{"formula": "precursor complex in the gas-phase ligand metathesis of WO2Cl2 with BH3 giving WH(O)2Cl and BH2Cl", "case": "singlet", "xc": "PBE0-D3(BJ)//ωB97X-D3(BJ)", "remark": "not checked against measurements", "enthalpy at 298 K relative to the separated reactants [kJ/mol]": -106.9}
{"formula": "bare Cu(111) surface relative to amorphous SiO2 with 4.1 OH nm⁻²", "case": "initial uptake of (cyclopentadienyl)tris(dimethylamido)hafnium after the inhibitor aniline (100 Pa; a full layer wherever it stays), precursor at 10 Pa", "xc": "transition-state theory on r²SCAN+rVV10 (no better than guessing on published processes)", "remark": "this method missed its lab check on sticking probabilities; first steps on ideal surfaces, not a film's selectivity; one patch of a glass that a learned potential made; the limits are for a further step that takes 1 s or no time; the slab has a lower form; this approach missed its lab check on selectivity; uptake on Cu(111) is rough", "lower limit of log10 of the uptake rate on Cu(111) over that on SiO2 (150 °C)": -38.0, "lower limit of log10 of the uptake rate on Cu(111) over that on SiO2 (250 °C)": -32.0, "upper limit of log10 of the uptake rate on Cu(111) over that on SiO2 (150 °C)": -35.9, "upper limit of log10 of the uptake rate on Cu(111) over that on SiO2 (250 °C)": -30.3}
{"formula": "loss of one H atom from adsorbed Ni(CH2CHCH2) to the surface, forming Ni(CH2CHCH)* and H*, on Si-terminated NiSi2(111)", "xc": "r²SCAN+rVV10//rev-vdW-DF2", "remark": "this method puts whole depositions too far uphill", "reaction energy (each species adsorbed separately) [eV]": 0.84}
{"formula": "Ge-substituted Pbca Hf0.5Zr0.5O2 (antipolar orthorhombic), Ge/(all cations) = 6.25%", "case": "clamped to the polar phase's (111) plane at +3% biaxial strain, in its own lowest orientation, one quasi-random Hf15Zr15Ge2O64 cell", "xc": "r²SCAN", "remark": "not checked against measurements", "shortest edge of the pseudocubic cell [Å]": 5.089, "middle edge of the pseudocubic cell [Å]": 5.119, "longest edge of the pseudocubic cell [Å]": 5.309}
{"formula": "AlHF2 on the mixed aluminum/iridium-terminated IrAl (110) surface", "xc": "detailed balance with unit sticking on r²SCAN+rVV10//rev-vdW-DF2", "remark": "the same calculation in rev-vdW-DF2 missed its lab check on binding energies; a bond is so stretched that an adsorbate may be little more than its pieces", "log10 of the desorption rate constant in s⁻¹ (200 °C)": -19.7, "log10 of the desorption rate constant in s⁻¹ (300 °C)": -13.3, "log10 of the desorption rate constant in s⁻¹ (400 °C)": -8.9}
{"formula": "the reaction MoO(OH)* → MoO* + OH* on Mo(111)", "xc": "harmonic transition-state theory on optB88-vdW//rev-vdW-DF2", "remark": "the same calculation in rev-vdW-DF2 missed its lab check on barriers; no saddle was found on the path", "log10 of the forward rate constant in s⁻¹ (200 °C)": 7.9, "log10 of the forward rate constant in s⁻¹ (300 °C)": 9.1, "log10 of the forward rate constant in s⁻¹ (400 °C)": 10.0, "log10 of the backward rate constant in s⁻¹ (300 °C, per site at unit coverages)": 11.8}
{"formula": "pristine RuO2 (110) facet", "case": "surface O atom (bonded to 3 Ru; 1.2 Å below the surface's top heavy atom; one of 12 alike)", "xc": "r²SCAN+rVV10", "shortest bond length O-Ru [Å]": 1.95, "longest bond length O-Ru [Å]": 1.97}
{"formula": "cyclo[C(C(CH2)(CH3))CHCHC(CH3)CHCH] adsorbed on Ru(10-15)", "xc": "r²SCAN+rVV10//rev-vdW-DF2", "remark": "the same calculation in rev-vdW-DF2 missed its lab check", "adsorption energy (negative if bound) [eV]": -4.55, "formation energy (against CH4(g) and H2(g)) [eV]": 6.77}
{"formula": "Li2AuGa", "sg": "F-43m, cubic", "case": "r2SCAN structure", "xc": "PBEsol + Boltzmann transport with a constant mean free path", "remark": "the same calculation in r2SCAN missed its lab check", "apparent carrier density from the size of the mean Hall coefficient at 295 K [×10²² cm⁻³]": 11.6, "Hall mobility at 295 K per nm of mean free path [cm²/(V s)]": 0.602}
{"formula": "interstitial H in amorphous In-Ga-Zn oxide (In:Ga:Zn = 3:2:1)", "case": "mean over samples", "xc": "HSE06 (relaxed in HSE06)", "remark": "a learned potential made the glass; the activation energy is too high, to judge by measurements", "long-range migration barrier from the deepest site (charge +1) [eV]": 1.25}
{"formula": "a-SiCN:H (39 at.% H, Si36N22C28H54)", "case": "reaction Si-N + NH3 → Si-NH2 + H-N of one molecule with one Si-N bond, at one 1.77 Å bond picked for a low transition state, with the attacked Si bonded to 3 N and 1 C, and the leaving N to 3 Si at angles of 118° and 122° to the bond", "xc": "rev-vdW-DF2 on r²SCAN+rVV10 geometries", "remark": "barely checked against measurements; the glass is a bond-switching model; probably about 0.2 eV too low, to judge by coupled cluster on molecules", "transition-state energy (relative to the free gas and the empty glass) [eV]": 0.82, "activation barrier (from the molecule's lowest state beside the bond) [eV]": 1.21}
{"formula": "MoSi2", "sg": "I4/mmm", "case": "(001) surface, outer planes as cut: Si/Mo/Si/Si at depths of 0.0/1.3/2.6/3.9 Å, axes: 3.2 × 3.2 × 7.9 Å", "xc": "optB88-vdW//rev-vdW-DF2", "remark": "not checked against measurements", "surface energy [J/m2]": 2.27}